DFT results

Crystal, Space group, Method, Result
CsRb2NpBr8, P2/m, r2SCAN+rVV10, magnitude of the Np spin magnetic moment with spin-orbit coupling 2.79 Bohr magnetons
CoAgSn4, C2/c, r2SCAN, magnitude of the Co spin magnetic moment with spin-orbit coupling 0.84 Bohr magnetons; net spin moment with SOC 0.85 μB per formula unit
Chevrel phase YbMo6Se8, -, r2SCAN, magnitude of the Yb spin magnetic moment with spin-orbit coupling 0.19 Bohr magnetons; net spin moment with SOC 0.18 μB per formula unit
VCuSb, No. 129, r2SCAN, magnitude of the V spin magnetic moment with spin-orbit coupling 1.36 Bohr magnetons